DFT results

When tetragonal MoCr₅Ge₂ [P4̄m2] is calculated with r2SCAN, the EFG V_zz (Mo) is 5.08 ×10²¹ V/m², the EFG asymmetry parameter η at the Mo site is 0.03, the magnitude of the Mo quadrupole coupling constant is 2.70 MHz, the highest-frequency Mo NQR line is 0.811 MHz, the EFG V_zz (Ge) is -2.08 ×10²¹ V/m² and the EFG asymmetry parameter η at the Ge site is 0.52.

When C12H12Br2CuN2O3 [P-1] is calculated with r2SCAN+rVV10, the EFG V_zz (Cu) is -3.35 ×10²¹ V/m², the EFG asymmetry parameter η at the Cu site is 0.78, the magnitude of the Cu quadrupole coupling constant is 17.8 MHz and the highest-frequency Cu NQR line is 9.78 MHz.